DFT results

PBEsol predicts that Al-doped rutile TiO$_{2}$ with 2 Al replacing Ti and 1 O vacancy per 8 formula units (most stable candidate in the search, 0% biaxially strained (110) layer with monoclinic Cm symmetry) (remark: not checked against measurements) has a strain energy relative to the stress-free cell of 0.0 meV per formula unit and a mean in-plane stress (positive if tensile) of 0.0 GPa. LDA gives TiO$_{2}$ crystallized in the anatase phase (biaxially strained (101) film, ε = -1%, space group C2/m) (remark: not checked against measurements) a strain energy relative to the stress-free cell of 6.1 meV per formula unit and a mean in-plane stress (positive if tensile) of -3.0 GPa. PBEsol predicts that rutile TiO2 ((100) film strained 25% of the way to the lattice of RhO2, space group Pnn2) (remark: not checked against measurements) has a strain energy relative to the stress-free cell of 5.2 meV per formula unit, a mean in-plane stress (positive if tensile) of 1.7 GPa, a strain imposed on the film's plane through the basal lattice constant (positive if tensile) of -0.68 % and a strain imposed on the film's plane through lattice constant c (positive if tensile) of 1.19 %. LDA predicts that rutile TiO2 with 1 Hf for Ti in 8 formula units ((110) film at 0% biaxial strain, space group C2/m) (remark: not checked against measurements; for one orientation of the dopants) has a strain energy relative to the stress-free cell of 0.0 meV per formula unit and a mean in-plane stress (positive if tensile) of 0.0 GPa. LDA predicts that the layered Ruddlesden-Popper perovskite Sr$_{3}$Ti$_{2}$O$_{7}$ (biaxially strained (001) film, ε = +0.5%, space group I4/mmm) (remark: not checked against measurements) has a strain energy relative to the stress-free cell of 7.7 meV per formula unit and a mean in-plane stress (positive if tensile) of 1.7 GPa. LDA gives perovskite SrTiO$_{3}$ with 1 Sr replaced by La and 1 Ti by Al in a supercell of 4 formula units (lowest-energy arrangement considered, 0% biaxial epitaxial strain, (111) film, SG P1) (remark: not checked against measurements; for one orientation of the dopants) a strain energy relative to the stress-free cell of 1.0 meV per formula unit and a mean in-plane stress (positive if tensile) of 0.0 GPa. PBEsol gives TiO$_{2}$ in the rutile structure with Sn occupying 1 of the Ti sites in 8 formula units (P1 phase, (001) film, biaxial strain of +2%) (remark: not checked against measurements) a strain energy relative to the stress-free cell of 23.3 meV per formula unit and a mean in-plane stress (positive if tensile) of 5.3 GPa. PBEsol gives rutile TiO2 ((110) film strained 50% of the way to the lattice of RuO2, space group Cmm2) (remark: not checked against measurements) a strain energy relative to the stress-free cell of 23.3 meV per formula unit, a mean in-plane stress (positive if tensile) of 2.2 GPa, a strain imposed on the film's plane through the basal lattice constant (positive if tensile) of -1.38 % and a strain imposed on the film's plane through lattice constant c (positive if tensile) of 2.63 %. PBEsol predicts that the layered Ruddlesden-Popper perovskite Sr$_{3}$Hf$_{2}$O$_{7}$ ((001) film at +2% biaxial strain, space group Cmc21) (remark: not checked against measurements) has a strain energy relative to the stress-free cell of 100.4 meV per formula unit and a mean in-plane stress (positive if tensile) of 4.6 GPa. LDA gives perovskite LaScO3 ((110) film at -2% biaxial strain, space group Pnma) (remark: not checked against measurements) a strain energy relative to the stress-free cell of 26.6 meV per formula unit and a mean in-plane stress (positive if tensile) of -4.6 GPa. PBEsol gives perovskite CaZrO3 ((001) film at -1% biaxial strain, space group P21/m) (remark: not checked against measurements) a strain energy relative to the stress-free cell of 12.3 meV per formula unit and a mean in-plane stress (positive if tensile) of -3.2 GPa. LDA predicts that rock-salt MgO with 1 Be for Mg in 16 formula units ((111) film at +1% biaxial strain, space group Cm) (remark: not checked against measurements) has a strain energy relative to the stress-free cell of 4.2 meV per formula unit and a mean in-plane stress (positive if tensile) of 3.7 GPa.